Calculated properties

WMo3S8 in P-6m2, -1.5% uniaxial strain along [11-20]
functional: PET-OMat-S+D3(BJ) (machine-learned potential)
ΔE vs. the undeformed cell: 2.781 meV atom⁻¹
tension-positive uniaxial stress: -3.367 GPa

VHfSe4 in Cmmm, No. 65, +1% uniaxial strain along [100]
functional: PET-OMat-S (machine-learned potential)
ΔE vs. the undeformed cell: 0.839 meV atom⁻¹
tension-positive uniaxial stress: 1.123 GPa

NiCoGe2 in Pmc21, No. 26, +1% uniaxial strain along [010], other dimensions held
functional: MACE-MPA-0 (machine-learned potential)
ΔE vs. the undeformed cell: 0.727 meV atom⁻¹
tension-positive uniaxial stress: 1.730 GPa

Ge3Si3N8 in Cc, No. 9, +1% biaxial strain in the (001) plane
functional: CHGNet 0.3.0 (machine-learned potential)
ΔE vs. the undeformed cell: 2.088 meV atom⁻¹
mean biaxial stress (tension positive): 2.803 GPa

Ni3Pt in C2/m, No. 12, +1% uniaxial strain along [010]
functional: MEAM (force field)
ΔE vs. the undeformed cell: 0.870 meV atom⁻¹
tension-positive uniaxial stress: 2.213 GPa

chalcopyrite ZnSnP2 in I-42d, -3% uniaxial strain along [001]
functional: SevenNet-0 (machine-learned potential)
ΔE vs. the undeformed cell: 3.380 meV atom⁻¹
tension-positive uniaxial stress: -1.488 GPa

Hg4SeTe2S in Aem2, No. 39, -1.5% biaxial strain in the (001) plane
functional: SevenNet-0 (machine-learned potential)
ΔE vs. the undeformed cell: 1.029 meV atom⁻¹
mean biaxial stress (tension positive): -0.342 GPa

MoW2O9 in P-3m1, No. 164, +3.6% biaxial strain in the (0001) plane, other dimensions held
functional: PBE
ΔE vs. the undeformed cell: 49.59 meV atom⁻¹
mean biaxial stress (tension positive): 15.27 GPa